Computed values

Crystal & Symmetry & Case & Functional & Result \\
\hline
PtNiAl$_3$ & P3m1, trigonal & - & PBEsol & near-Fermi-level density of states (DOS, window half-width ≈ 0.2 eV) 0.212 states/eV per atom; polycrystalline shear modulus in the Voigt-Reuss-Hill approximation 83.79 GPa; E$_{VRH}$ 212.2 GPa; single-crystal elastic constant C11 246.6 GPa; single-crystal elastic constant C12 98.75 GPa; single-crystal elastic constant C13 92.08 GPa \\
BiSbTe$_3$ & R$\bar{3}$m, rhombohedral & 2D sheet, 2-layer stack & LDA & CBM depth below vacuum 4.6 eV \\